Simulation summary

We ran r2SCAN+rVV10 on HfMoPtS6 (P3m1) (remark: without LO-TO splitting) and found that its highest-frequency Γ mode without LO–TO splitting is 355 cm⁻¹. When Sr2MgSbAs (Cmc21) is calculated with WC (remark: doubtful), the CBM effective mass is 0.15 mₑ. We ran GGA-PBEsol on RbKCdO2 (I4mm) and found that its elastic stiffness constant C13 is 23.64 GPa, its elastic stiffness constant C33 is 83.24 GPa, its elastic stiffness constant C44 is 8.85 GPa, its polycrystalline Poisson's ratio ν (Hill average) is 0.311, its longitudinal wave speed cL in a polycrystal is 3.445 km/s and its speed of sound (shear waves, polycrystal) is 1.803 km/s. When InAl4AsSb4 (R3m) (-1.5% uniaxial strain along [11-20]) is calculated with CHGNet 0.3.0 (machine-learned potential) (remark: without LO-TO splitting), the highest-frequency Γ mode without LO–TO splitting is 258 cm⁻¹. When Cu2SiS2Te (Imm2) (at 12 GPa) is calculated with GGA-PBEsol, the wavenumber of the lowest-lying optical phonon at the Brillouin zone centre (negative if imaginary) is 47.81 cm⁻¹. We ran r²SCAN on SrAgCuSi2 (F222) (remark: doubtful: the k-mesh, or the interpolation on it, may be too coarse) and found that its a-axis lattice constant is 6.045 angstrom and its length of lattice vector b is 6.081 angstrom. We ran PET-OMat-S (machine-learned potential) on Y4Ru3In (P4/mmm) and found that its E_f is -0.33 eV per atom. We ran r²SCAN on Pb3CdSe2Te2 (R3m) (on the lattice of Hg3CdSe2Te2) and found that its calculated Eg (direct) is 0.631 eV. We ran vdW-DF on CaMg2S3 (Immm) and found that its calculated Eg (direct) is 3.121 eV. We ran GGA-PBEsol on TaSn3S4Se4 (P3m1) (remark: doubtful: it includes the strain energy of another functional's geometry) and found that its E_f is -0.25 eV per atom. When B2Al2NAs3 (C2) is calculated with RPA@r2SCAN, the E_f is -0.31 eV per atom. We ran HSE06 on PdPt7Ge2 (Cm) and found that its E_f is -0.36 eV per atom.